splitting of a free AlOF<sub>2</sub> molecule into neutral AlOF and F fragments / PBE0-D3(BJ)//ωB97X-D3(BJ) (remark: not checked against measurements) / bond dissociation energy at 0 K 4.95 eV